Task: estimate the ωB97X-D3(BJ) result for gaseous (SiCl3)2O (name: hexachlorodisiloxane).
Answer: r(Si–Cl) 2.017 angstrom and r(Si–O) 1.618 angstrom